DFT results

When In2O3: In2O3 with 1 Al, 1 N and 2 H added, and 1 In removed, in charge state −1, structure c79dce is calculated with PBEsol, the E_rel (start = 0) is -4.49 eV.
When GaN: GaN with 2 C and 1 Si added, and 1 Ga and 1 N removed, in charge state +2, structure 343ffc is calculated with PBEsol, the E_rel (start = 0) is -1.35 eV.
When fergusonite LaNbO4 is calculated with r2SCAN, the ion-clamped dielectric constant (r²SCAN) is 4.41.
When a (111)-oriented cubic Laves phase SrRh2 surface is calculated with PBE, the work function Φ is 2.4 eV.
When ⅓ CF3 + ⅓ CH3 + ⅓ CN on Ge(111) is calculated with PBEsol, the energy change upon grafting is 0.388 eV per site.
We ran PBE on MgOs [P4/nmm] and found that its calculated E_g is 0.0 eV.
We ran r2SCAN on La2Ir3Ge [R-3m] and found that its formation energy is -0.8 eV per atom.
When Si: silicon with 2 C and 1 O added, and 2 Si removed, structure 2c6983 is calculated with r2SCAN, the E_rel (start = 0) is -2.50 eV.